Compound  System  Functional  Remark  Initial-state Ga 1s binding energy relative to the average for gallium in the defect-free film [eV]  Initial-state Ga 1s core-level binding energy shift relative to the same atom in the defect-free structure [eV]
am-Ga2O3  Ga atom (neighbours O at 1.92, 1.94, 1.98 and 2.02 Å; H at 1.58 Å; nearest metal Ga at 3.00 Å; 1.58 Å from the defect) at interstitial H (charge -1; as H on metal; nearest metals Ga at 1.6 Å, Ga at 2.5 Å, Ga at 2.6 Å, Ga at 2.8 Å and Ga at 3.7 Å)  r²SCAN  not checked against measurements; a learned potential made the glass; usually not the lowest form at this charge; includes a lasting rearrangement of the glass; without the cell's charged background, about 0.2 eV higher per unit of positive charge; with the core hole its sign may differ  -0.34  -0.49